Calculated properties

Tl3InS4 [I422]
functional: r2SCAN meta-GGA
electron band mass: 0.29 mₑ

GeSSeSn [Pm, No. 6], free-standing 2D crystal, 1-layer-thick film
functional: DFT-LDA
remark: doubtful
electron band mass: 0.24 mₑ

CdGe2MgP4 [I-4, No. 82]
functional: vdW-DF-cx
electron band mass: 0.11 mₑ

ordered HfS1.5Se0.5 [Cm, No. 8], free-standing 2D crystal, 1-layer-thick film
functional: r²SCAN+rVV10
electron band mass: 0.41 mₑ

CdMgO4Zn2 [Pm, No. 6]
functional: GGA-PBE
electron band mass: 0.16 mₑ

SbScSe2Te [R3m, No. 160]
functional: AM05
remark: doubtful: the gap is so narrow that the bands may be inverted
electron band mass: 0.72 mₑ

As5In6P [Pm, No. 6]
functional: r2SCAN meta-GGA
remark: doubtful: the gap is so narrow that the bands may be inverted
electron band mass: 0.02 mₑ

SSb4Se3Te2 [Cm, No. 8], free-standing 2D crystal, 1-layer-thick film
functional: DFT-LDA
remark: doubtful
electron band mass: 0.11 mₑ

ordered GeSe0.5S1.5 [Cm, No. 8]
functional: PBE+D3(BJ)
electron band mass: 0.56 mₑ

BiLiNaO6V [R3, No. 146]
functional: AM05
remark: doubtful
electron band mass: 0.68 mₑ

Zn3Si2GeN6 [C2/m]
functional: GGA-PBEsol
remark: doubtful
electron band mass: 0.41 mₑ

GeN4O2Si2Ti [P1, No. 1]
functional: DFT-LDA
remark: doubtful
electron band mass: 1.38 mₑ